DFT results

Crystal	Space group	System	Functional	d(Ge–Ge) (most elongated Ge–Ge bond, tensile strain ε = 0%) [angstrom]	d(Ge–Ge) (most elongated Ge–Ge bond, tensile strain ε = 1%) [angstrom]	d(Ge–Ge) (most elongated Ge–Ge bond, tensile strain ε = 2.5%) [angstrom]	d(Ge–Ge) (most elongated Ge–Ge bond, tensile strain ε = 5%) [angstrom]	d(Ge–Ge) (most elongated Ge–Ge bond, tensile strain ε = 7.5%) [angstrom]	d(Ge–Ge) (most elongated Ge–Ge bond, tensile strain ε = 10%) [angstrom]
germanium	Fd-3m	stretched along [100] with all other stress components relaxed to a constant 2 GPa hydrostatic tension, stress and strain in excess of their hydrostatic values	r2SCAN	2.485	2.489	2.497	2.511	2.526	2.544